Calculations on the reaction Ru(EtCp)(dmpd)* → Ru(EtCp)* + dmpd* on Ru(10-15) precovered with 5.9 NH per nm² (1.69 nm² cell, dmpd: 2,4-dimethylpentadienyl) with harmonic transition-state theory on r2SCAN+rVV10//rev-vdW-DF2 (remark: the same calculation in rev-vdW-DF2 missed its lab check on clean surfaces' barriers; the layer rearranges into a higher form than its reference, and a lower one may exist; the search may have missed a lower arrangement of the layer; may be too fast, as any rise to the separated fragments isn't counted) yield a log10 of the forward rate constant in s⁻¹ (200 °C) of 4.7, a log10 of the forward rate constant in s⁻¹ (300 °C) of 6.1, a log10 of the forward rate constant in s⁻¹ (400 °C) of 7.2 and a log10 of the reaction probability per collision from the gas (300 °C, if the layer doesn't block it) of 0.0.

With harmonic transition-state theory on RPBE//rev-vdW-DF2, we obtain for the dissociation of adsorbed CH3CO into adsorbed CH3C and O on Rh(100) a log10 of the forward rate constant in s⁻¹ (200 °C) of 3.2, a log10 of the forward rate constant in s⁻¹ (300 °C) of 4.9, a log10 of the forward rate constant in s⁻¹ (400 °C) of 6.1 and a log10 of the backward rate constant in s⁻¹ (300 °C, per site at unit coverages) of 3.5.